crystal; space group; theory; result
MnFeRu2; Pmm2, no. 25; r2SCAN; "largest site-resolved magnetic moment 3.29 μ_B; μ0M 0.00 T; unsigned degree of spin polarisation at EF 0.00 %; FM stabilisation energy against the most favourable competing order -22 meV per magnetic atom"
MnAg6O2; P-3m1, no. 164; r²SCAN+rVV10; "largest site-resolved magnetic moment 2.89 μ_B; μ0M 0.00 T; unsigned degree of spin polarisation at EF 0.00 %; FM stabilisation energy against the most favourable competing order -48.7 meV per magnetic atom"
NiFe3O5F; C2, no. 5; r²SCAN+U; "largest site-resolved magnetic moment 3.89 μ_B; μ0M 0.00 T; FM stabilisation energy against the most favourable competing order -201 meV per magnetic atom"
CuHgS4; P-4; r²SCAN+rVV10; "largest site-resolved magnetic moment 0.19 μ_B; μ0M 0.00 T; FM stabilisation energy against the most favourable competing order -7.6 meV per magnetic atom"